First-principles data

[PBEsol] the Ru vacancy on Si-terminated CsCl-type RuSi(111), ideal cut, lowest-energy termination (remark: the same calculation in r2SCAN missed its lab check on pure metals' adatoms; this ideal face wouldn't be stable in equilibrium): migration barrier = 2.70 eV, activation energy of diffusion, formation plus migration (stoichiometric crystal at 300 °C) = 3.45 eV
[optB86b-vdW on r2SCAN geometries] trigonal ditantalum nitride in No. 162, Si interstitial migration (remark: not checked against measurements): migration barrier (within the (001) plane) = 2.01 eV, migration barrier (in all three dimensions) = 2.93 eV, solution energy at the highest saddle (against bulk Si) = 6.21 eV, energy of the true interstitial above the lowest form, where it takes a host atom's site = 0.33 eV, migration barrier as a true interstitial, never resting on a host atom's site = 1.69 eV
[r2SCAN] cubic titanium mononitride in No. 225, Li diffusion by exchange with a vacancy, occupying the Ti lattice site, associated with a missing Ti atom (remark: not checked against measurements; activation energies built on it missed their lab check): migration barrier (in all three dimensions) = 3.31 eV, top of the highest hop in which the guest moves (above the lowest guest-vacancy pair) = 1.72 eV
[RPBE on r2SCAN geometries] Ta4N5 in I4/m, Cu migration by the interstitial mechanism (remark: not checked against measurements; a lower path may be missing): migration barrier (along [001]) = 4.04 eV, upper bound on the migration barrier (in all three dimensions) = 4.51 eV, solution energy at the highest saddle (against bulk Cu) = 6.76 eV